[r²SCAN on HSE06 geometries] diamond cubic Si, interstitial Sc, charge +2, spin 1/2, about C3v symmetry, nucleus: Si with 4 Si at 2.33 to 2.35 Å, 4.82 Å from the atom with the most spin (remark: the isotropic part lacks core polarization): A_iso(²⁹Si) = -18.4 MHz, axial component b of the ²⁹Si hyperfine tensor (A∥ = a + 2b) = -0.02 MHz
[PBEsol on HSE06 geometries] 4H-SiC, complex of a vacant C site and an As substitutional on Si, 4H polytype, charge +2, spin 1/2, on the hexagonal site of C and the hexagonal site of Si, about C3v symmetry, nucleus: Si with 3 C at 1.84 to 1.85 Å, 3.18 Å from the atom with the most spin, mean of 3 alike (remark: the isotropic part lacks core polarization): A_iso(²⁹Si) = -43.3 MHz, axial component b of the ²⁹Si hyperfine tensor (A∥ = a + 2b) = -10.9 MHz
[DD-PBE0 on HSE06 geometries] β-Si3N4, vacant Si site, charge 0, spin 1, about Cs symmetry, nucleus: Si with 4 N at 1.70 to 1.74 Å, 1.7 Å from the atom with the most spin, mean of 2 alike (remark: the isotropic part lacks core polarization): A_iso(²⁹Si) = 16.0 MHz, axial component b of the ²⁹Si hyperfine tensor (A∥ = a + 2b) = -0.44 MHz
[DD-PBE0 on HSE06 geometries] α-quartz SiO2, complex of a vacant O site and a Sn substitutional on Si, charge -1, spin 1/2, about C1 symmetry, nucleus: Si with 3 O at 1.63 to 1.64 Å, 2.7 Å from the atom with the most spin (remark: the isotropic part lacks core polarization): A_iso(²⁹Si) = -822 MHz, axial component b of the ²⁹Si hyperfine tensor (A∥ = a + 2b) = -32.0 MHz